When an ordered monolayer of the thiol C18H38S (R-SH → RS* + ½ H2, R = octadecyl) on Mo(110) (clean surface) is calculated with optB88-vdW on rev-vdW-DF2 geometries (remark: not checked against measurements; a small difference, which magnifies errors), the reaction energy ΔE_r per molecule inserted into the monolayer (from 3.58 to 4.09 molecules/nm², negative if downhill) is -4.0 eV and the reaction energy ΔE_r per molecule inserted into the monolayer (from 4.09 to 4.77 molecules/nm², negative if downhill) is -4.4 eV.
We ran RPBE//r2SCAN+rVV10 on an inhibitor layer of 1-octanethiol (bound by OctSH → C8H17S* + ½ H2) on clean TiN(100) surface (supercell area of 1.78 nm²) (remark: r2SCAN+rVV10 missed its lab check on layers' densities and losses; the layer may not be full) and found that its reaction energy per added molecule from 5 to 5.6 per nm² is 2.26 eV.
When an inhibitor layer of tris(dimethylamino)(methyl)silane (bound by SiMe(NMe2)3 + H* → SiC5H15N2* + C2H7N) on methylated a-SiO2 (SiOCH model) with 2.8 Si-CH3 and 1.4 OH per nm² (supercell area of 1.45 nm²) is calculated with HSE06-D3(BJ)//r2SCAN+rVV10 (remark: r2SCAN+rVV10 missed its lab check on layers' densities and losses; another form might fill its gaps; one patch of a glass that a learned potential made; the slab may have a lower form), the reaction energy per added molecule from 0 to 0.7 per nm² is -1.29 eV and the reaction energy per added molecule from 0.7 to 1.4 per nm² is 0.17 eV.
We ran optB88-vdW//r2SCAN+rVV10 on an inhibitor layer of isopropanol (bound by iPrOH → C3H7O* + ½ H2) on bare (0001) face of ruthenium (supercell area of 1.57 nm²) (remark: r2SCAN+rVV10 missed its lab check on layers' densities and losses) and found that its reaction energy per added molecule from 3.8 to 4.4 per nm² is -0.28 eV.
When an ordered monolayer of the thiol C4H10S (R-SH → RS* + H*, R = butyl, H* on a surface anion) on clean (001) surface of monoclinic HfO2 is calculated with optB88-vdW on rev-vdW-DF2 geometries (remark: not checked against measurements; a small difference, which magnifies errors), the reaction energy ΔE_r per molecule inserted into the monolayer (from 2.53 to 3.79 molecules/nm², negative if downhill) is -1.8 eV.
We ran r2SCAN+rVV10 on rev-vdW-DF2 geometries on an ordered monolayer of the thiol C6H5F9S (R-SH → RS* + H*, R = 1H,1H,2H,2H-perfluorohexyl, H* on a surface anion) on pristine α-Al2O3(0001) (remark: not checked against measurements; a small difference, which magnifies errors) and found that its reaction energy ΔE_r per molecule inserted into the monolayer (from 2.04 to 2.56 molecules/nm², negative if downhill) is -2.4 eV and its reaction energy ΔE_r per molecule inserted into the monolayer (from 2.56 to 3.41 molecules/nm², negative if downhill) is -1.3 eV.
When an inhibitor layer of butylamine (bound by BuNH2 → C4H11N*) on amorphous Si3N4 with 4.3 NH2 and 4.3 NH per nm² (1.16 nm² cell) is calculated with HSE06-D3(BJ)//r2SCAN+rVV10 (remark: r2SCAN+rVV10 missed its lab check on layers' densities and losses; another form might fill its gaps; one patch of a glass that a learned potential made; sensitive to the site; the slab has a lower form), the reaction energy per added molecule from 0.9 to 1.7 per nm² is -0.67 eV and the reaction energy per added molecule from 1.7 to 2.6 per nm² is 0.42 eV.
When an inhibitor layer of butylphosphonic acid (bound by BuPO3H2 → PC4H10O3* + ½ H2) on bare (110) face of tungsten (supercell area of 1.48 nm²) is calculated with rev-vdW-DF2//r2SCAN+rVV10 (remark: r2SCAN+rVV10 missed its lab check on layers' densities and losses; its electronic state is in doubt), the reaction energy per added molecule from 4.7 to 5.4 per nm² is -2.09 eV and the reaction energy per added molecule from 5.4 to 6.1 per nm² is 0.38 eV.
When an ordered monolayer of the thiol C12H26S (R-SH → RS* + H*, R = dodecyl, H* on a surface anion) on bare rutile SnO2(110) is calculated with r2SCAN+rVV10 on rev-vdW-DF2 geometries (remark: not checked against measurements; sensitive to the slab's thickness; a small difference, which magnifies errors; at one density or more, the slab's gap closes, so charge may pass between its sides), the reaction energy ΔE_r per molecule inserted into the monolayer (from 3.11 to 4.66 molecules/nm², negative if downhill) is -1.1 eV.
When an ordered monolayer of the phosphonic acid C12H27O3P (R-PO(OH)2 → RPO3H* + H*, R = dodecyl, H* on a surface anion) on clean (001) surface of monoclinic WO3 is calculated with r2SCAN+rVV10 on rev-vdW-DF2 geometries (remark: not checked against measurements; a small difference, which magnifies errors; at one density or more, protons moved, so the layer isn't quite the equation's product), the reaction energy ΔE_r per molecule inserted into the monolayer (from 1.84 to 3.69 molecules/nm², negative if downhill) is -2.9 eV.
When an ordered monolayer of the alcohol C12H26O (R-OH → RO* + ½ H2, R = dodecyl) on bare Cu(111) is calculated with BEEF-vdW on rev-vdW-DF2 geometries (remark: not checked against measurements; a small difference, which magnifies errors), the reaction energy ΔE_r per molecule inserted into the monolayer (from 3.64 to 4.55 molecules/nm², negative if downhill) is -0.3 eV and the reaction energy ΔE_r per molecule inserted into the monolayer (from 4.55 to 5.21 molecules/nm², negative if downhill) is 0.5 eV.
When an inhibitor layer of aniline (bound by aniline → C6H6N* + H*) on clean NiSi(010) (Pnma setting, b the shortest axis) (supercell area of 1.13 nm²) is calculated with rev-vdW-DF2//r2SCAN+rVV10 (remark: r2SCAN+rVV10 missed its lab check on layers' densities and losses; the slab has a lower form), the reaction energy per added molecule from 0 to 0.9 per nm² is -1.78 eV, the reaction energy per added molecule from 0.9 to 1.8 per nm² is -1.53 eV, the reaction energy per added molecule from 1.8 to 2.7 per nm² is -1.04 eV and the reaction energy per added molecule from 2.7 to 3.5 per nm² is -0.79 eV.